According to DFT-PBEsol, Sc2TiN3 in P-3m1 (wavelength: 633, thickness: 10) has a CIELAB yellow-blue coordinate b* of 0.00, a C*ab of 6, a flat-surface absorptance averaged over the solar spectrum of 56 %, a daylight transmittance at a film thickness of 10 nm of 62 %, a width of the spectral range with hyperbolic behavior of 0.16 eV and a 633 nm reflectivity contrast between light polarizations of 1 points.
At the DFT-PBEsol level, AlNaSi3 in I4mm (wavelength: 300, thickness: 10) shows a CIELAB yellow-blue coordinate b* of -3, a C*ab of 9, a flat-surface absorptance averaged over the solar spectrum of 38 %, a daylight transmittance at a film thickness of 10 nm of 41 %, a width of the spectral range with hyperbolic behavior of 0.63 eV and a 300 nm reflectivity contrast between light polarizations of 13 points.
At the DFT-PBEsol level, TaHgS2 in P63/mmc (wavelength: 633, thickness: 200) shows a CIELAB yellow-blue coordinate b* of -10, a C*ab of 10, a flat-surface absorptance averaged over the solar spectrum of 59 %, a daylight transmittance at a film thickness of 200 nm of 1 %, a width of the spectral range with hyperbolic behavior of 0.00 eV and a 633 nm reflectivity contrast between light polarizations of 3 points.
According to r2SCAN+rVV10, YCCl in C2/m (wavelength: 633, thickness: 10) has a CIELAB yellow-blue coordinate b* of 15, a C*ab of 15, a flat-surface absorptance averaged over the solar spectrum of 51 %, a daylight transmittance at a film thickness of 10 nm of 93 %, a width of the spectral range with hyperbolic behavior of 2.17 eV and a 633 nm reflectivity contrast between light polarizations of 83 points.